Calculated properties

Task: estimate the r2SCAN on HSE06 geometries result for the vacancy-N pair (V_Si–N_C) in 3C-silicon carbide (F-43m) (3C polytype, charge -1, spin 1, about C3v symmetry, nucleus: C with 4 Si at 1.88 to 1.91 Å, 2.97 Å from the atom with the most spin, mean of 6 alike) (remark: in a test radical the isotropic part was over 25% off the all-electron value).
Answer: A_iso(¹³C) 7.75 MHz and dipolar ¹³C hyperfine coupling constant T (A∥ = a_iso + 2T) 1.78 MHz

Task: estimate the DFT-r2SCAN result for a P interstitial (P_i) in zinc-blende indium phosphide (F-43m) (charge 0, Cs symmetry, local vibrational mode: the 2nd highest of 3 found about its light atoms, in a phonon gap).
Answer: E_kin(atom)/E_kin(mode) for one P at 2.13 Å from the defect P 0.46, fraction of the mode's kinetic energy localized on the defect's P atom 0.27, fraction of the mode's kinetic energy on a nearby In atom 0.08, fraction of the mode's kinetic energy on one In atom 2.44 Å from the defect P atom 0.06 and angle of the mode eigenvector to a ⟨100⟩ axis at the defect's phosphorus atom 25 deg

Q: What does DFT-r2SCAN give for a Ga atom (bonded to 5 O; 3.69 Å from the defect) at interstitial H (charge +1; as a hydroxyl; nearest metals Ga at 2.4 Å, Zn at 2.4 Å, Ga at 2.9 Å, Zn at 3.0 Å and In at 3.3 Å) in amorphous 2:1:2 indium-gallium-zinc oxide (remark: such values missed their lab check; a learned potential made the glass)?
A: The quadrupole interaction constant C_Q of the ⁷¹Ga nucleus is -19.0 MHz and the asymmetry parameter of the nuclear quadrupole interaction is 0.71.

Q: What does RPBE give for 2-atom Sb nanocluster on bare Si-Co-Si-terminated CoSi2(111) (no chemical reaction with the support) (remark: the same calculation in r2SCAN+rVV10 missed its lab check)?
A: The flat-lying to heaped or upright conversion energy is 2.33 eV.

Q: What does PBEsol + Boltzmann transport give for LaCu2Si2 (I4/mmm) (remark: the same calculation in r2SCAN missed its lab check)?
A: The phonon-limited electron mean free path at 295 K along the a axis, calculated as ρλ divided by the phonon-limited resistivity is 13.2 nm, the EMFP at 295 K, ∥ c (ρλ product / phonon-limited resistivity) is 11.7 nm, the current-weighted electron mean free path along the a axis at 295 K is 14.1 nm and the current-weighted average electronic mean free path in the c direction at 295 K is 12.9 nm.

Q: What does binary-encounter-Bethe (BEB) theory on G0W0 levels//ωB97X-D3(BJ) give for gaseous W(CO)4(NH3) (name: amminetetracarbonyltungsten) (remark: not checked against measurements)?
A: The Maxwellian electron-impact ionization rate coefficient at T_e = 2 eV is 1.7e-15 m³/s, the Maxwellian electron-impact ionization rate coefficient at T_e = 3 eV is 8.5e-15 m³/s, the Maxwellian electron-impact ionization rate coefficient at T_e = 5 eV is 3.9e-14 m³/s and the Maxwellian electron-impact ionization rate coefficient at T_e = 10 eV is 1.7e-13 m³/s.

Q: What does r2SCAN with half a core hole give for an O atom (neighbours Zn at 1.92 Å (which has 4 O), Zn at 1.97 Å (4 O), Zn at 2.03 Å (3 O), Zn at 2.04 Å (4 O); 3.44 Å from the defect) at an O vacancy (charge 0; the missing O was bonded to 4 Zn; nearest metals Zn at 1.6 Å, Zn at 1.9 Å, Zn at 1.9 Å, Zn at 3.0 Å and In at 3.6 Å) in amorphous 1:1:4 indium-gallium-zinc oxide (1 eV smearing, energy calibration from the experimental ZnO peak position) (remark: such values missed their lab check; a learned potential made the glass)?
A: The E_onset (O K-edge, σ = 0.25 Mb) is 531.73 eV, the normalized first moment of the O K-edge XAS spectrum over 528–548 eV is 538.54 eV and the photon energy hν of the single maximum in the O K-edge photoabsorption cross-section is 535.9 eV.

Task: estimate the r2SCAN+rVV10//rev-vdW-DF2 result for the reaction Mo(CH3NCH2)(N(CH3)2)* → Mo(N(CH3)2)* + CH3NCH2* on Si-terminated Mo3Si(110) precovered with 14.8 Si per nm² (A = 1.35 nm²) (remark: this method puts whole depositions too far uphill; the surface itself rearranges; the layer has a lower arrangement that the search missed).
Answer: ΔE_rxn (species adsorbed separately) -0.74 eV

Task: estimate the RPBE//rev-vdW-DF2 result for the reaction TiF4(g) + 6 SiH3Cl(g) → TiSi2(s) + SiF4(g) + 3 SiCl2(g) + 9 H2(g) (remark: this method missed its lab check, putting depositions too far uphill).
Answer: reaction energy (electronic) 3.34 eV, free energy change of the reaction at 200 °C, 1 bar of each gas -0.17 eV, free energy change of the reaction at 300 °C, 1 bar of each gas -0.81 eV and free energy change of the reaction at 400 °C, 1 bar of each gas -1.47 eV

Q: What does harmonic transition-state theory on rev-vdW-DF2 give for CH3CH2I* → C2H5* + I* on Ir(111) already carrying 7.8 × 10¹⁴ Cl adatoms/cm² (A = 1.03 nm²) (remark: this method missed its lab check on clean surfaces' barriers; the barrier may be too high, as the path starts above the reactants' lowest state; the layer rearranges into a higher form than its reference, and a lower one may exist; the search may have missed a lower arrangement of the layer; a lower path, on which other bonds change too, may exist)?
A: The log₁₀ of the forward rate constant k_f (s⁻¹) at 200 °C is -3.9, the log₁₀ of the forward rate constant k_f (s⁻¹) at 300 °C is -1.0, the log₁₀ of the forward rate constant k_f (s⁻¹) at 400 °C is 1.1 and the log10 of the reactive sticking probability at 300 °C, assuming no blocking by the layer is -14.2.

Task: estimate the rev-vdW-DF2 result for NH2 adsorbed on Rh(100).
Answer: minimum bond length from adsorbed-species nitrogen to surface rhodium 2.05 Å and intra-adsorbate N–H bond length 1.02 Å

Q: What does LDA + Kubo-Greenwood on PBEsol geometries give for randomly distributed Ti_Ru substitutional defects in ruthenium (Ru) (P63/mmc) (12.0 defects per 100 lattice sites, static lattice, directionally averaged)?
A: The ρ_0 is 45.1 micro-ohm cm and the residual electrical resistivity normalized by defect concentration is 3.8 μΩ cm per % of sites.

Task: estimate the DFT-r2SCAN result for an In atom (bonded to 5 O; to 6 O without the defect; 3.86 Å from the defect) at interstitial H (charge -1; as a hydroxyl; nearest metals Zn at 2.4 Å, Zn at 2.5 Å, In at 2.9 Å, Zn at 3.0 Å and In at 3.1 Å) in amorphous In-Zn oxide (In:Zn = 1:2) (remark: such values missed their lab check, which had only other elements; a learned potential made the glass; it may ionize in a larger cell; metals trap two of the electrons, and in HSE06 such forms are almost never as stable as charge +1; includes a lasting rearrangement of the glass).
Answer: ¹¹⁵In nuclear quadrupole coupling constant (C_Q) 159 MHz and asymmetry parameter of the nuclear quadrupole interaction 0.56

Task: estimate the HISS result for interstitial H near the Al2O3/As-terminated GaAs(001) interface (in GaAs, 1.0 Å from interface 2 (lower As-terminated GaAs(001) face/Al2O3), bonded to 1 As for q = +1 and 1 As for q = -1) (remark: one site in one model; a metastable level in HSE06; the same calculation in HSE06 missed its lab check).
Answer: (+1/0) charge transition level above the VBM of GaAs 1.30 eV and (0/-1) charge transition level above the VBM of GaAs 0.82 eV

Task: estimate the LAK on r2SCAN geometries result for an O atom (bonded to 4 Ga; to 3 Ga without the defect; 2.64 Å from the defect) at an O vacancy (charge +2; the missing O was bonded to 3 Ga; nearest metals Ga at 1.9 Å, Ga at 1.9 Å, Ga at 2.0 Å, Ga at 3.1 Å and Ga at 3.2 Å) in Ga2O3 with an amorphous structure (remark: such values missed their lab check; a learned potential made the glass).
Answer: ¹⁷O C_Q 4.53 MHz

Task: estimate the r2SCAN+rVV10 result for Ce-doped rocksalt Zn0.67Mg0.33O with Ce on 4.17% of cation sites and charge-compensating cation vacancies on 4.17% (zero stress, one Zn28Mg16Ce2O48 special quasirandom structure (SQS)).
Answer: ECN of Zn 5.7, average bond length of Zn 2.115 Å, ECN of Mg 5.9, average bond length of Mg 2.106 Å, ECN of Ce 5.8 and average bond length of Ce 2.227 Å

Q: What does r2SCAN-D4//ωB97X-D3(BJ) give for the reactant complex of the gas-phase ligand exchange NbH3Cp2 + Al(CH3)3 → NbH3(CH3)Cp + Al(CH3)2Cp (spin-zero state) (remark: not checked against measurements)?
A: The H(298 K) − ΣH(free reactants, 298 K) is -68.3 kJ/mol.

Task: estimate the r2SCAN with a full core hole result for an O atom (neighbours Ga at 1.89 Å (which has 4 O), Ga at 1.91 Å (4 O), Zn at 2.11 Å (4 O), Zn at 2.20 Å (4 O)) in non-crystalline Ga-Zn oxide of metal composition Ga:Zn = 2:1 (pristine, quenched model 2, 1 eV broadening, energies calibrated against the measured ZnO peak) (remark: such values missed their lab check; a learned potential made the glass).
Answer: E_onset (O K-edge, σ = 0.25 Mb) 532.87 eV, normalized first moment of the O K-edge XAS spectrum over 528–548 eV 538.37 eV, O K-edge XANES peak energy (peak 1 of 2) 534.5 eV and energy of the 2nd of 2 maxima in the oxygen K-edge X-ray absorption spectrum 538.4 eV

Q: What does r2SCAN-D4/SMD//B3LYP-D4 give for the Hf(OH)3-OHf(OH)3 + HF2⁻ + NH4⁺ reaction (aqueous, Hf-O cleavage, HfO2 cluster model) (1 M pre-complexed etchant, +3 explicit H2O, new metal-ligand bond forms first) (remark: this method missed its lab check; the metal has fewer neighbors than in many solids, so may react far more easily than its film; the metal may hold too few waters; ωB97M-V's barriers on metals are below measured ones; forms with a further bridge, which can be much lower, were left out)?
A: The largest free energy barrier at 25 °C measured from the reactants or any preceding minimum is 47.0 kJ/mol and the per-bond log10 TST rate (rate in s⁻¹) for 1 M preassociated etchant at T = 25 °C is 4.6.

Q: What does DFT-r2SCAN give for Hf on Sr's site in Aurivillius-phase SrBi2Ta2O9 (Cmc21)?
A: The net atomic charge of Hf from Bader analysis, defect charge state +2 is 2.73 e.

Q: What does G0W0@ωB97X-D3(BJ)//ωB97X-D3(BJ) give for gaseous IrH2F (name: fluorodihydridoiridium) (remark: not checked against measurements)?
A: The negative of the energy of occupied level 7 relative to vacuum, counted from the highest, degenerate levels grouped is 35.2 eV.

Q: What does G0W0@ωB97X-D3(BJ)//ωB97X-D3(BJ) give for gaseous AlH3(PH3) (name: trihydrido(phosphine)aluminium) (remark: not checked against measurements)?
A: The negative of the energy of occupied level 2 relative to vacuum, counted from the highest, degenerate levels grouped is 11.4 eV, the negative of the energy of occupied level 3 relative to vacuum, counted from the highest, degenerate levels grouped is 14.7 eV, the negative of the energy of occupied level 4 relative to vacuum, counted from the highest, degenerate levels grouped is 15.4 eV and the negative of the energy of occupied level 5 relative to vacuum, counted from the highest, degenerate levels grouped is 22.5 eV.

Task: estimate the rev-vdW-DF2 result for an ordered monolayer of the sulfonic acid C4H10O3S (R-SO3H → RSO3* + ½ H2, R = butyl) on clean Ta(110) single-crystal surface (5.21 molecules per square nanometre, with 2 in the computational cell) (remark: this kind of calculation missed its lab check).
Answer: film thickness from the topmost atom of the uncoated substrate to the topmost atom of the monolayer, ignoring hydrogen 7.6 Å

Q: What does HSE06 on r2SCAN+rVV10 geometries give for polar orthorhombic (Pca21) ZrO2 with Zn on 3.12% of the cation sites and compensating vacancies on 1.56% of the O sites ((111) thin film, +2% epitaxial strain, one Zr31ZnO63 SQS supercell, lowest unconstrained path found for ferroelectric switching of 32 f.u.)?
A: The calculated E_gap (at the transition state) is 5.4 eV.